DFT results

## a free-standing (001) film of 3 cation layers cut from monoclinic (P21/c) Hf0.5Zr0.5O2, Hf and Zr in alternate planes, bare
r2SCAN on r2SCAN+rVV10 geometries results
remark: not checked against measurements
energy of the crystal that it was cut from relative to the bulk monoclinic (P21/c) phase: 0.3 meV per cation

## reaction Al(C2H5)(EtCp)* → Al(EtCp)* + C2H5* on Al/Co-terminated CoAl(110)
r2SCAN+rVV10//rev-vdW-DF2 results
remark: this method puts whole depositions too far uphill; the program warned about an electronic state; the slab's lower magnetic state isn't used
reaction energy (each species adsorbed separately): 0.31 eV

## non-polar orthorhombic Hf0.5Zr0.5O2 (space group Pbcn) doped with 3.12 cat.% Co and charge-balanced by oxygen vacancies on 1.56% of oxygen sites, σ = 0, single SQS configuration, Zr16Hf15CoO63
HSE06 on r2SCAN+rVV10 geometries results
remark: not checked against measurements
energy relative to the polar Pca21 phase: 56.8 meV per formula unit

## porous organosilicate glass (SiCOH) with two methyl groups to three Si (modelled as Si27C18O45H54), reaction Si-CH3 + H2O → Si-OH + CH4 of one molecule with one Si-CH3 bond, at one 1.83 Å bond picked for a low transition state, with the attacked Si bonded to 3 O and 1 C, and the leaving C to 3 H and 1 Si at angles of 110°, 110° and 112° to the bond, with the molecule beside it, before it reacts
r2SCAN+rVV10 results
remark: the glass is a bond-switching model
distance from the attacked Si to the leaving C: 1.83 Å
distance from the attacked Si to the molecule's O: 4.61 Å
distance from the molecule's O to the transferred H: 0.97 Å
distance from the leaving C to the transferred H: 4.53 Å

## rutile TiO2 with 2 Al for Ti and 1 O vacancy in 16 formula units, lowest arrangement found, (001) film at +1% biaxial strain, space group Cm, the ideal rutile cell's axes a ≤ b
DFT (PBEsol) results
remark: not checked against measurements; the rutile cell can't hold a distortion that may lower it; functionals disagree on whether it's polar; the cell is polar, so this may be a frozen ferroelectric's response; undoped rutile TiO2 comes out much too soft; includes local shifts around the defects
ionic polarization from formal charges: 11.8 μC/cm²

## cobalt at the Σ7 (321)[-111] symmetric tilt grain boundary in fcc copper, substitutional at the most compressed Cu site, one solute per 0.96 nm²
r2SCAN meta-GGA results
remark: this method missed its lab check
segregation energy from a substitutional site in bulk Cu (negative if bound): 0.16 eV

## free-standing (100) slab of tetragonal (P42/nmc) ZrO2 with 8 cation layers, Miller indices refer to a 3.6 × 3.6 × 5.2 Å cell, 1 O per 37 Å² cell on each surface replaced by 2 F each
r2SCAN+rVV10 results
remark: not checked against measurements; it may have no barrier to the lower form; only metastable; the k-mesh can miss a band edge
ionisation energy (mean of both faces): 8.19 eV
electron affinity (mean of both faces): 3.62 eV
calculated band gap (counting any surface states): 4.58 eV

## AlCl3 adsorbed on hydroxylated wurtzite ZnO(0001), with 5.6 bridging OH per nm², coverage 0.92 per nm², intact
rev-vdW-DF2//r2SCAN+rVV10 results
remark: not checked against measurements; partly dissociated, with a bond stretched by over 18%; the slab has an unscreened polarization field; counts from the monomer, though the vapour can be largely dimers; at best metastable, as a reacted form is lower in r2SCAN+rVV10; a bond of the surface opens
adsorption energy (negative if bound): -3.51 eV

## amorphous SiO2 with 4.1 OH/nm², reaction [C5H9O2]* + MoCl5 → Cl* + [C5H9O2]MoCl4 at a full inhibitor layer of pivalic acid (bound by tBuCOOH + OH* → C5H9O2* + H2O; 2.8 per nm²), A = 1.45 nm², P = 10 Pa
transition-state theory on rev-vdW-DF2//r2SCAN+rVV10 results
remark: not checked against measurements; an unconfirmed saddle; one patch of a glass that a learned potential made; the slab has a lower form; with estimated vibrations
Arrhenius activation energy of the reaction from the adsorbed state (400 °C): 0.99 eV
log10 of the rate constant of the reaction from the adsorbed state in s⁻¹ (400 °C): 5.8
log10 of the reverse rate constant in s⁻¹ (400 °C): 5.9
log10 of the reaction probability per collision (400 °C): -6.5

## V_N defect in the interface region of Si3N4 on Si(001), site in the amorphous Si3N4 film, 1.6 Å off interface 2, CN = 3 (Si)
HSE06 hybrid DFT results
remark: one site in one model; one charge is only metastable; the glass itself may hold the carrier; this method missed its lab check
transition level above valence band of amorphous Si3N4 (+1/-1): 3.43 eV
transition level below conduction band of amorphous Si3N4 (+1/-1): 1.01 eV
transition level above valence band of Si (0/-1): 1.83 eV
transition level below conduction band of Si (0/-1): -0.70 eV
transition level above valence band of amorphous Si3N4 (0/-1): 3.29 eV
transition level below conduction band of amorphous Si3N4 (0/-1): 1.15 eV

## CO overlayer on TiN(100) with both N and Ti exposed, surface cell area 1.07 nm²
optB88-vdW//rev-vdW-DF2 results
remark: not checked against measurements; at best metastable in rev-vdW-DF2; a forced packing, past saturation
mean adsorption energy per adsorbate (negative if bound) (15.8 per nm²): -0.07 eV

## CHCH2CHC* → CCH2CHC* + H* on Ru(0001)
RPBE//rev-vdW-DF2 results
remark: not checked against measurements
reaction energy (each species adsorbed separately): -0.42 eV

## CO/CoSi2(111) adlayer system with Si termination, surface cell area 1.12 nm²
RPBE//rev-vdW-DF2 results
remark: not checked against measurements
mean adsorption energy per adsorbate (negative if bound) (0.9 per nm²): -1.16 eV
mean adsorption energy per adsorbate (negative if bound) (3.6 per nm²): -0.97 eV
mean adsorption energy per adsorbate (negative if bound) (5.4 per nm²): -0.81 eV
mean adsorption energy per adsorbate (negative if bound) (8.1 per nm²): -0.52 eV
mean adsorption energy per adsorbate (negative if bound) (9.9 per nm²): -0.37 eV
mean adsorption energy per adsorbate (negative if bound) (11.7 per nm²): -0.26 eV

## amorphous HfO2 with 6.7 OH/nm², reaction O-H* + HfCp(NMe2)3 → O-Hf(C5H5)(NMe2)2* + HNMe2 (HfCp(NMe2)3 = (cyclopentadienyl)tris(dimethylamido)hafnium) at a full inhibitor layer of HCOOH (bound by HCOOH + OH* → CHO2* + H2O; 6.7 per nm²), less one molecule per cell,, 1.19 nm² supercell
HSE06-D3(BJ)//r2SCAN+rVV10 results
remark: not checked against measurements; a lower path may exist; a surface atom is drawn up, over an unknown barrier; one patch of a glass that a learned potential made; other bonds change too; the top may be a constrained point on the way into the layer
transition-state energy (relative to the separated reactants): 1.16 eV
shift of the transition-state energy by the inhibitor (inhibited less uninhibited surface, each at its best site): 2.91 eV

## pseudomorphic Ir on TiN(111) with 1 ML O in place of the next N layer
rev-vdW-DF2 results
remark: the same calculation in r2SCAN+rVV10 missed its lab check on wetting; an idealized termination
energy per atom to add monolayer 1 from the unstrained bulk metal (negative if it wets): 2.74 eV
energy per atom to add monolayer 2 from the unstrained bulk metal: 0.00 eV
energy per atom to add monolayer 3 from the unstrained bulk metal: 0.25 eV
change in surface energy from the first monolayer, against the bulk metal: 5.68 J/m²
binding energy per atom of the first monolayer against free atoms (positive if bound): 4.97 eV

## Al(CH3)3I adsorbed on Mo(111)
rev-vdW-DF2 results
net Bader charge on the adsorbate: -0.61 e
work function change on adsorption (one adsorbate per 1.2 nm²): -0.37 eV
highest harmonic wavenumber of the adsorbate: 3009 cm-1

## SiH2I2* → SiHI2* + H* on O-precovered, Si-terminated tetragonal MoSi2(112) (12.1 O/nm²), surface cell area 1.24 nm²
harmonic transition-state theory on RPBE//rev-vdW-DF2 results
remark: the surface itself rearranges; the layer has a lower arrangement that the search missed; may include a further rebuilding of the surface
log10 of the backward rate constant in s⁻¹ (300 °C, per site at unit coverages): -0.1

## a free-standing (11-20) film of 10 cation layers cut from wurtzite (P63mc) AlN, with 1 HCl taken up on each face per 27 Å² cell
PBEsol on r2SCAN+rVV10 geometries results
remark: not checked against measurements
surface energy (mean of both faces, relative to the crystal and free HCl at 0 K): 0.82 J/m²
energy relative to the bulk wurtzite (P63mc) phase and free HCl at 0 K: 137.4 meV per cation
energy change from the bare film (per HCl taken up, negative if favorable): -2.699 eV

## interstitial H in amorphous In-Ga-Zn-O with an In:Ga:Zn atomic ratio of 2:3:1, Fermi level at the conduction band edge, relative to ½H2
HISS results
remark: a learned potential made the glass; the activation energy is too high, to judge by measurements
standard deviation over samples of the lowest formation energy plus long-range migration barrier (charge +1): 0.14 eV

## a-Zn2SiO4, reaction Si-O + H2O → Si-OH + H-O of one molecule with one Si-O bond, attack on Si with 4 O ligands, at one bond of length 1.62 Å selected for a low TS, leaving O attached to 1 Si and 2 Zn at 95° and 142° relative to the bond
PBE0-D3(BJ) on r2SCAN+rVV10 geometries results
remark: a learned potential made the glass
calculated gap of the cell at Γ (before the molecule comes): 4.84 eV
calculated gap of the cell at Γ (with the molecule beside it, before it reacts): 4.89 eV

## single Nb-for-Sc substitution 0.2 Å under the mixed Al–Sc termination of Al3Sc(111)
rev-vdW-DF2 results
remark: run without spin, though it may be magnetic
height of Nb above the clean surface's top atoms: -0.47 Å
displacement of Nb from the lattice site: 0.23 Å
distance from Nb to the nearest Al: 2.69 Å
Bader charge of Nb: -0.39 e
largest displacement of a host atom: 0.06 Å

## polar Pca2₁ phase of ZrO2 with 6.25 cat.% Ti, (111) layer biaxially strained by +3%, one Zr30Ti2O64 quasirandom cell, no configurational averaging
r2SCAN+rVV10 results
remark: the polar phase is strongly distorted
volume per cation site: 34.76 Å³
mean polar displacement of the anions from their fluorite sites: 0.198 Å
mean in-plane stress (positive if tensile): 6.1 GPa

## the gas-phase dissociative ionization e⁻ + ScOCl → ScCl⁺ + O + 2 e⁻
ωB97M-V//ωB97X-D3(BJ) results
remark: not checked against measurements; unsure, as CCSD(T) disagrees
thermochemical threshold energy at 0 K: 13.37 eV

## amorphous indium-zinc oxide (5:1 In:Zn), O atom (bonded to 4 In; 3.72 Å from the defect) at interstitial H (charge +1; as a hydroxyl; nearest metals In at 2.6 Å, In at 2.7 Å, In at 2.7 Å, In at 2.8 Å and In at 3.0 Å)
LAK on r2SCAN geometries results
remark: such values missed their lab check; a learned potential made the glass
quadrupole coupling C_Q of ¹⁷O: -1.06 MHz